Calculated properties

At the r2SCAN+U level, monoclinic CrPa(PO4)2 in C2/m shows an effective density of valence states at 300 K of 1.7e+21 per cm³ and a distance to the next valence band of its spin of 0.68 eV.
At the r2SCAN+rVV10 level, orthorhombic Rb2CuMnS4 in Fddd shows an effective density of valence states at 300 K of 8.1e+19 per cm³, a distance to the next valence band of its spin of 0.00 eV and a distance to the valence top of the other spin of 0.19 eV.
At the r2SCAN+U level, K2NaUBr8 in P2/m shows an effective density of valence states at 300 K of 7e+20 per cm³, a distance to the next valence band of its spin of 0.09 eV and a distance to the valence top of the other spin of 0.01 eV.
At the r2SCAN+U level, AgMnHF6 in P1 shows an effective density of valence states at 300 K of 7.5e+19 per cm³, a distance to the next valence band of its spin of 0.71 eV and a distance to the valence top of the other spin of 0.61 eV.
At the r2SCAN+U level, rhombohedral Cs2MnW3O12 in R-3m shows an effective density of valence states at 300 K of 4.7e+20 per cm³, a distance to the next valence band of its spin of 0.00 eV and a distance to the valence top of the other spin of 0.02 eV.
According to r2SCAN+U, BaVO3 in C2221 has an effective density of valence states at 300 K of 6.5e+19 per cm³, a distance to the next valence band of its spin of 0.00 eV and a distance to the valence top of the other spin of 1.49 eV.
At the r2SCAN+rVV10 level, rhombohedral RbNa2NpI6 in R3 shows an effective density of valence states at 300 K of 3.3e+20 per cm³, a distance to the next valence band of its spin of 0.07 eV and a distance to the valence top of the other spin of 1.18 eV.
According to r2SCAN+U, tetragonal MnPa2MoO8 in I-4m2 has an effective density of valence states at 300 K of 3.1e+19 per cm³, a distance to the next valence band of its spin of 0.36 eV and a distance to the valence top of the other spin of 0.79 eV.
At the r2SCAN+U level, cubic manganese(IV) oxide in Fd-3m shows an effective density of valence states at 300 K of 1.9e+21 per cm³, a distance to the next valence band of its spin of 0.00 eV and a distance to the valence top of the other spin of 0.25 eV.
According to r2SCAN+rVV10, orthorhombic Sr2HgNpS5 in Cmc21 has an effective density of valence states at 300 K of 1.3e+19 per cm³, a distance to the next valence band of its spin of 0.13 eV and a distance to the valence top of the other spin of 0.21 eV.
According to r2SCAN+rVV10, triclinic Ag2PbNpCl8 in P-1 has an effective density of valence states at 300 K of 4.7e+19 per cm³, a distance to the next valence band of its spin of 0.24 eV and a distance to the valence top of the other spin of 0.15 eV.
At the r2SCAN+rVV10 level, orthorhombic Ba2NpS4 in Pbam shows an effective density of valence states at 300 K of 6.7e+20 per cm³, a distance to the next valence band of its spin of 0.00 eV and a distance to the valence top of the other spin of 0.75 eV.
According to r2SCAN+U, triclinic Mn6TiO12 in P-1 has an effective density of valence states at 300 K of 2.1e+20 per cm³, a distance to the next valence band of its spin of 0.10 eV and a distance to the valence top of the other spin of 0.96 eV.
According to r2SCAN+U, monoclinic Sr2InMoO6 in P21/c has an effective density of valence states at 300 K of 2e+20 per cm³, a distance to the next valence band of its spin of 0.01 eV and a distance to the valence top of the other spin of 1.79 eV.
At the r2SCAN+U+rVV10 level, monoclinic RbSrMnCl5 in C2/c shows an effective density of valence states at 300 K of 6.3e+19 per cm³, a distance to the next valence band of its spin of 0.03 eV and a distance to the valence top of the other spin of 0.70 eV.
According to HSE06 + spin-orbit coupling, tetragonal ordered Cd0.5Zn0.5SnSb2 in I-4 has an effective density of valence states at 300 K of 5.7e+18 per cm³.
According to r2SCAN, monoclinic Sr3AtO7 in Cm has an effective density of valence states at 300 K of 1.3e+20 per cm³, a distance to the next valence band of its spin of 0.17 eV and a distance to the valence top of the other spin of 0.10 eV.
At the r2SCAN+rVV10 level, monoclinic C12H10Cu2N4O8 in P21/c shows an effective density of valence states at 300 K of 1.1e+21 per cm³ and a distance to the next valence band of its spin of 0.00 eV.
According to r2SCAN+U, monoclinic Sr2GaWO6 in P21/c has an effective density of valence states at 300 K of 2.9e+20 per cm³, a distance to the next valence band of its spin of 0.00 eV and a distance to the valence top of the other spin of 2.22 eV.
According to r2SCAN+rVV10, triclinic C18H22CuN4O8S2 in P-1 has an effective density of valence states at 300 K of 4.9e+20 per cm³, a distance to the next valence band of its spin of 1.27 eV and a distance to the valence top of the other spin of 1.09 eV.
At the r2SCAN+U level, rhombohedral TlNi(BO3)2 in R-3 shows an effective density of valence states at 300 K of 4.9e+19 per cm³, a distance to the next valence band of its spin of 0.52 eV and a distance to the valence top of the other spin of 0.42 eV.
At the r2SCAN+rVV10 level, orthorhombic CsHgPuSe3 in Cmcm shows an effective density of valence states at 300 K of 2.3e+19 per cm³, a distance to the next valence band of its spin of 0.06 eV and a distance to the valence top of the other spin of 1.17 eV.
According to r2SCAN+rVV10, triclinic C16H20CuN14 in P-1 has an effective density of valence states at 300 K of 5.8e+20 per cm³, a distance to the next valence band of its spin of 0.24 eV and a distance to the valence top of the other spin of 0.15 eV.
At the r2SCAN+U level, rhombohedral Ni2PdTiO6 in R3 shows an effective density of valence states at 300 K of 7.5e+20 per cm³, a distance to the next valence band of its spin of 0.17 eV and a distance to the valence top of the other spin of 0.15 eV.
At the r2SCAN+rVV10 level, trigonal CrTeI in P3m1 shows an effective density of valence states at 300 K of 4.5e+19 per cm³, a distance to the next valence band of its spin of 0.35 eV and a distance to the valence top of the other spin of 0.16 eV.
At the r2SCAN+U+rVV10 level, rhombohedral K2BeMnCl6 in R32 shows an effective density of valence states at 300 K of 2.9e+20 per cm³, a distance to the next valence band of its spin of 0.00 eV and a distance to the valence top of the other spin of 0.88 eV.
According to r2SCAN+U, orthorhombic RbMgTiF6 in Imma has an effective density of valence states at 300 K of 2.3e+21 per cm³ and a distance to the next valence band of its spin of 0.00 eV.
According to r2SCAN, orthorhombic Yb3O4Br in Cmcm has an effective density of valence states at 300 K of 1.8e+20 per cm³, a distance to the next valence band of its spin of 0.00 eV and a distance to the valence top of the other spin of 0.50 eV.
At the r2SCAN+U level, tetragonal Cs3WF7 in P4/mbm shows an effective density of valence states at 300 K of 1.7e+21 per cm³, a distance to the next valence band of its spin of 0.00 eV and a distance to the valence top of the other spin of 1.54 eV.
According to r2SCAN+U, triclinic Mn5OF11 in P1 has an effective density of valence states at 300 K of 6.8e+19 per cm³, a distance to the next valence band of its spin of 0.48 eV and a distance to the valence top of the other spin of 2.42 eV.
According to r2SCAN+U, monoclinic CrNbMoO6 in C2/c has an effective density of valence states at 300 K of 8.2e+19 per cm³, a distance to the next valence band of its spin of 0.08 eV and a distance to the valence top of the other spin of 1.70 eV.
At the r2SCAN level, tetragonal BaCe2ZnS5 in I4/mcm shows an effective density of valence states at 300 K of 5.7e+20 per cm³, a distance to the next valence band of its spin of 0.00 eV and a distance to the valence top of the other spin of 1.11 eV.